[r²SCAN on r²SCAN+rVV10 geometries] monoclinic HfO2(001) hydroxylated to 7.6 bridged OH groups/nm², Cl atom (in Cl5Si2; bonded to Si, and to Hf of the surface; accepting an H bond from O) of the adsorbed product of the step O-H* + Si2Cl6 → O-Si(SiCl3)Cl2* + HCl (SiCl3 = trichlorosilyl), surface coverage 0.95 nm⁻² (remark: the product may have lower forms): Bader charge of Cl (ground state) = -0.73 e, Bader charge of Cl (with the core hole, counting its charge) = -0.02 e, adsorbate's gain of Bader electrons with the core hole (which overstates the charge transfer) = 0.19
[ωB97M-V//r²SCAN+rVV10] (-111)-oriented β-ZrF4 surface, reaction Zr(NH3)2* + 4 F* → Zr vacancy + ZrF4(NH3)2(g) at a top Zr atom (originally bonded to 6 F), 1.80 nm² supercell (remark: not checked against measurements; a state may be metastable): desorption energy of the etch product = 3.03 eV
[r²SCAN on HSE06 geometries] monoclinic ZrO2 (space group P21/c), Cl on O's site next to Ge on Zr's site, charge 0, spin 1/2, on the O site with 3 Zr at a mean 2.09 Å, about C1 symmetry, nucleus: Zr with 6 O at 2.05 to 2.24 Å and 1 Cl at 2.44 Å, 4.57 Å from the atom with the most spin (remark: this charge is never the stable one): quadrupole coupling eQVzz/h of ⁹¹Zr = -14.8 MHz, net spin on the atom (in its Voronoi cell) = 0.026 electrons
[r²SCAN] fluorinated α-Al2O3(1-102) with 8.2 terminal F and 8.2 bridging F per nm², recoil ejection of O from the surface, momentum imparted along the outward normal to O lying 2.41 Å below the uppermost atom and held to the surface by 4 O-Al bonds, 1.22 nm² surface cell at 0 K: mean length of its O-Al bonds to the surface (before the kick) = 1.92 Å, Bader charge of the kicked O (before the kick) = -1.66 e, mean Bader charge of the Al bonded to it (before the kick) = 2.51 e
[TASK on r²SCAN+rVV10 geometries] 2H-stacked MoS2 (P63/mmc) in which phosphorus substitutes for 1.56% of the sulfur atoms (impurity density 5.8×10²⁰ cm⁻³), layered bulk, neutral dopants in a periodic supercell, undoped r2SCAN+rVV10 lattice parameters, without SOC (remark: the same calculation in HSE06 missed its lab check; the band edge that is followed isn't the host's outermost in this method): calculated change in the band gap (undoped host with as many holes in jellium) = 0.005 eV
[ωB97M-V//ωB97X-D3(BJ)] gas-phase dissociation LaH(OiPr)2⁻ → La(OiPr)2⁻ + H (remark: not checked against measurements): dissociation energy at 0 K = 2.67 eV
[harmonic transition-state theory on rev-vdW-DF2] WO2Cl2* dissociation into WO2Cl* and Cl* on the Si-terminated (112) surface of tetragonal WSi2 with 5.6 preadsorbed I atoms per nm², supercell area of 1.24 nm² (remark: this method missed its lab check on clean surfaces' barriers; the saddle has no imaginary mode on a rigid slab; the surface itself rearranges; counts from the reactant's rearranged layer; the top may be too high, as its layer is in a higher form than the reactant's; may include a further rebuilding of the surface; may be too fast, as any rise to the separated fragments isn't counted): log10 of the reaction probability per collision from the gas (300 °C, if the layer doesn't block it) = -0.9
[ωB97X-D3(BJ)] vapor-phase oxidative addition reaction between Ir(acac)(CO)2 and HBr yielding IrH(acac)Br(CO)2, acac: acetylacetonate (remark: the path may end in a higher isomer of the product): reaction entropy at 298 K and 1 bar = -150.6 J/(mol K), zero-point contribution to the reaction enthalpy = 10.8 kJ/mol
[harmonic transition-state theory on optB88-vdW//rev-vdW-DF2] N2H4(ads) → NH2NH(ads) + H(ads) on Mo(110) at a CH2CHCHCH2 precoverage of 1.8 nm⁻², supercell area of 1.12 nm² (remark: the same calculation in rev-vdW-DF2 missed its lab check on clean surfaces' barriers; the layer has a lower arrangement that the search missed): log10 of the forward rate constant in s⁻¹ (200 °C) = 9.5, log10 of the forward rate constant in s⁻¹ (300 °C) = 10.2, log10 of the forward rate constant in s⁻¹ (400 °C) = 10.6, log10 of the backward rate constant in s⁻¹ (300 °C, per site at unit coverages) = -2.0
[r²SCAN+rVV10] an adatom of In on free-standing monolayer 1T-HfSe2 (remark: a shallow level, mostly set by the cell's size; depends on the cell's size; such values missed their lab check): transition level above valence band (+1/0) = 0.75 eV, transition level below conduction band (+1/0) = 0.20 eV, transition level relative to the vacuum level (+1/0) = -5.15 eV
[r²SCAN + harmonic transition-state theory] germanium dangling bond with two Ge neighbors and one O neighbor, near the interface between Ge(001) and GeO2, 0.9 Å into the Ge from interface 1, total charge 0, reaction: among the atoms of Ge-H + HCl, a step that breaks Ge-H and O-H and forms Ge-Cl and H-H (remark: one path at one site in one model; a more direct path may be much lower; only H's modes are counted; no tunnelling; not checked against measurements): kinetic isotope effect on the forward rate, hydrogen over deuterium (at 125 °C) = 2.3, kinetic isotope effect on the forward rate, hydrogen over deuterium (at 400 °C) = 1.7
[r²SCAN+rVV10] freestanding Hf0.5Zr0.5O2 membrane with (011) faces and 8 cation layers, derived from the polar oIII polymorph (Pca2_1), alternating hafnium and zirconium planes, polar along c, strained +1.5% in both in-plane directions, both faces bare (remark: not checked against measurements; it may have no barrier to the lower form; only metastable): mean bond length in cation layer 1 (counted from the polarization's positive face) = 2.038 Å, mean bond length in cation layer 2 (counted from the polarization's positive face) = 2.131 Å, mean bond length in cation layer 3 (counted from the polarization's positive face) = 2.137 Å, mean bond length in cation layer 4 (counted from the polarization's positive face) = 2.138 Å, mean bond length in cation layer 5 (counted from the polarization's positive face) = 2.129 Å, mean bond length in cation layer 6 (counted from the polarization's positive face) = 2.128 Å
[LAK on r²SCAN geometries] amorphous In-Ga-Zn oxide (In:Ga:Zn = 3:1:1), Ga atom (bonded to 4 O; 2.85 Å from the defect) at an O vacancy holding one H (charge -1; as H on metal; the missing O was bonded to 3 In and 1 Zn; nearest metals In at 2.0 Å, Zn at 2.2 Å, In at 2.3 Å, In at 2.3 Å and Ga at 3.0 Å) (remark: such values missed their lab check; a learned potential made the glass; it may ionize in a larger cell; metals trap two of the electrons, and in HSE06 such forms are almost never as stable as charge +1; includes a lasting rearrangement of the glass): quadrupole coupling C_Q of ⁷¹Ga = 17.5 MHz
[RPBE] B diffusion along the Rh(111)/Ta-terminated WC-type TaN(0001) coincidence interface, surface cell ratio 16:13, misorientation 13.9°, ε1 = 1.5% and ε2 = 1.5% in TaN (remark: the same calculation in r2SCAN missed its lab check; an idealized interface): segregation energy from its most stable site in bulk Rh (negative if bound) = -0.28 eV
[r²SCAN+rVV10 on rev-vdW-DF2 geometries] clean RuO2(110) surface, ordered monolayer of the carboxylic acid C19H38O2 (R-COOH → RCOO* + H*, R = octadecyl, H* on a surface anion), surface density 5.1 molecules per nm², 2 in each cell (remark: not checked against measurements; r2SCAN+rVV10's magnetism here may be an artefact): work function of the uncoated surface = 5.61 eV
[r²SCAN+rVV10 on rescaled r²SCAN geometries] CoSi (space group #198), P trapped at a vacancy of Co (remark: not checked against measurements): log10 of the vacancies per host atom needed to trap half of the P (100 °C) = -47.2, log10 of the vacancies per host atom needed to trap half of the P (400 °C) = -26.1, log10 of the vacancies per host atom needed to trap half of the P (800 °C) = -16.4
[B3LYP-D4/C-PCM] aqueous cleavage of the Si-As bond of SiH2(OH)-AsH2 (a cluster model of arsenic-doped silicon) by acid hydrolysis with H3O⁺, associative pathway, 3 additional explicit waters, etchant concentration 1 mol/L (remark: this method missed its lab check; probably too high, as the hydronium must stay beside the bond): Gibbs energy rise at 25 °C (between the two points that set ωB97M-V's barrier) = 71.1 kJ/mol
[r²SCAN ΔSCF on r²SCAN+rVV10 geometries] hydroxylated (0001) surface of hexagonal La2O3 with 10.0 OH groups per nm², surface O atom (bonded to 2 La, and to Hf of the adsorbate; 0.2 Å below the adsorbate-free surface's top heavy atom) beside the adsorbed product of the step O-H* + Hf(NEtMe)4 → O-Hf(NEtMe)3* + HNEtMe, surface coverage 0.83 nm⁻² (remark: its lab check passed, but had no case like this; one of several forms of this termination; the surface is metastable, as it has a lower form; the substrate's O line converged slowly; the product may have lower forms): initial-state part of the O 1s shift (relative to the substrate's own line) = 0.36 eV
[r²SCAN] amorphous In-Zn oxide (In:Zn = 1:3), O atom (bonded to 3 In and 1 Zn; 3.94 Å from the defect) at interstitial H (charge +1; as a hydroxyl; nearest metals Zn at 2.3 Å, Zn at 2.5 Å, Zn at 2.5 Å, Zn at 2.5 Å and In at 2.6 Å) (remark: such values missed their lab check; a learned potential made the glass): quadrupole coupling C_Q of ¹⁷O = -2.14 MHz, field-gradient asymmetry η = 0.37
[harmonic transition-state theory on RPBE//rev-vdW-DF2] CCHCC(O)CH2CH2CC(a) → CH2C(O)CCHC(a) + CH2CC(a) on the iridium (100) surface: log10 of the forward rate constant in s⁻¹ (200 °C) = 0.6, log10 of the forward rate constant in s⁻¹ (300 °C) = 3.0, log10 of the forward rate constant in s⁻¹ (400 °C) = 4.7, log10 of the backward rate constant in s⁻¹ (300 °C, per site at unit coverages) = 1.1
[HSE06 on r²SCAN geometries] amorphous oxide with a metal composition of In:Ga:Zn = 1:4:1, O atom (bonded to 3 Ga at 1.84 to 1.95 Å), pristine structure from quench run 3 (remark: such values missed their lab check; a learned potential made the glass): quadrupole coupling C_Q of ¹⁷O = 4.76 MHz
[PW6B95-D3(BJ)//ωB97X-D3(BJ)] intermediate of the gas-phase ligand exchange MoCp2Cl2 + SiH3N(CH3)2 → Mo(N(CH3)2)Cp2Cl + SiH3Cl, singlet electronic state, Si still bonded to N and Mo newly bonded to N, no other reacting bonds present (remark: not checked against measurements): enthalpy at 298 K relative to the separated reactants = 62.2 kJ/mol
[r²SCAN] interstitial hydrogen near the interface between amorphous Al2O3 and bixbyite In2O3(001), 4.9 Å inside a-Al2O3 from interface 2, coordinated by 1 O (q = +1) or 2 Al (q = -1) (remark: one site in one model; a metastable level in HSE06; its depth differs with its charge; the same calculation in HSE06 missed its lab check): transition level above valence band of bixbyite In2O3 (0/-1) = 1.66 eV
[r²SCAN ΔSCF on r²SCAN+rVV10 geometries] Si(111), with one CH3 on each top Si atom, F atom (in ClF, which has no bond to the surface; bonded to Cl) of reacted ClF3 (split into ClF (with no bond to the surface), CH3F (with CH3 from the slab, with no bond to the surface) and F (on Si)), coverage 0.87 per nm² (remark: not checked against measurements; other products may be lower; less sure, as electrons probably drifted into a level that the hole pulls down; a charge-transfer final state, so the main line may lie higher): core-level F 1s binding-energy shift (relative to F bonded to Cl in gaseous ClF3, a mean over 3 such atoms) = -4.32 eV, final-state (screening) part of the F 1s shift (relative to F bonded to Cl in gaseous ClF3, a mean over 3 such atoms) = -3.65 eV